First-principles data

Calculations on Li2GeN2 [I4/mmm] with B3PW91 yield a calculated bandgap energy of 2.5 eV.
With r2SCAN+D3(BJ), we obtain for YScCu<sub>2</sub>O<sub>4</sub> [P-3m1] a lowest ω<sub>opt</sub>(Γ) (< 0 if imaginary) of 42.02 cm^-1, an average ε<sub>∞</sub> of 5.107, a mean long-wavelength refractive index of 2.260 and a birefringence Δn (n<sub>e</sub> − n<sub>o</sub>) of -0.174.
Calculations on MgYIr2Ga2 [P-3m1] with HSE06 yield an enthalpy of formation of -0.8 eV atom⁻¹.
Calculations on Cu<sub>2</sub>NiSiS<sub>3</sub>Te [Cm] with optB86b-vdW yield a N(E) within ~0.2 eV of E<sub>F</sub> of 0.636 states/eV per atom, a DOS spin polarization near E<sub>F</sub> of -15.55 % and a highest spin magnetic moment among all atomic sites of 0.826 μ_B.
Calculations on Cu<sub>2</sub>ZnSnSeTe<sub>3</sub> [Cm] ((001) in-plane biaxial strain of +3%) with PET-OMat-S (machine-learned potential) yield a cell volume per atom of 29 Å³/atom.
With PBEsol, we obtain for Be<sub>2</sub>Cd<sub>2</sub>HgS<sub>5</sub> [R3m] (remark: doubtful) an average ε<sub>∞</sub> of 6.982, a mean κ<sub>lat</sub> (T = 300 K) of 1.511 W m-1 K-1, a lattice thermal conductivity κ<sub>⊥</sub> (normal to c) at 300 K of 2.063 W m-1 K-1, a κ<sub>L</sub>,c(300 K) of 0.406 W m-1 K-1, an average lattice thermal conductivity of the isotopically pure crystal at 300 K of 1.522 W m-1 K-1 and a mean long-wavelength refractive index of 2.642.
With EAM (force field), we obtain for Cu5NiCo2 [I4/mmm] a cell volume per atom of 12 Å³/atom.
With LDA, we obtain for PbSi<sub>5</sub>C<sub>6</sub> [C222] an enthalpy of formation of 0.1 eV atom⁻¹.
With HSE06, we obtain for TiCoZn [Cmcm] a bulk modulus K of 165 GPa.
Calculations on NbW<sub>3</sub> [Immm] with LAK yield a cell volume per atom of 17 Å³/atom.
Calculations on Al<sub>3</sub>VO<sub>4</sub>Cl<sub>4</sub> [Fmm2] with r2SCAN+D3(BJ)-ATM yield an enthalpy of formation of -2.6 eV atom⁻¹.
Calculations on α-Sn [Fd-3m] ((111) in-plane biaxial strain of +2%) with r2SCAN+SOC yield a N(E) within ~0.2 eV of E<sub>F</sub> of 0.053 states/eV per atom.
With r2SCAN, we obtain for Be<sub>3</sub>Mg<sub>2</sub>CdSe<sub>6</sub> [C2] a mass per unit volume of 4.203 g/cc, a mean nearest-neighbour distance of 2.357 Å, a unit-cell parameter a of 12.80 Å, a b-axis length of 5.489 Å, a lattice parameter c of 7.977 Å and a conventional unit cell angle β of 111.1 °.
Calculations on ordered Mg<sub>0.5</sub>Zn<sub>0.5</sub>Se<sub>0.5</sub>S<sub>0.5</sub> [Cc] with PET-OMat-S (machine-learned potential) yield an enthalpy of formation of -1.0 eV atom⁻¹.
Calculations on PdB2O4 [C2/c] with HSE06 (remark: doubtful: it includes the strain energy of another functional's geometry) yield an enthalpy of formation of -1.8 eV atom⁻¹.
With HSE06, we obtain for HfIr2Ga [I4/mmm] (-0.8% biaxial strain in the (001) plane) (remark: without LO-TO splitting) an ω<sub>max</sub>(Γ) of 206 cm^-1.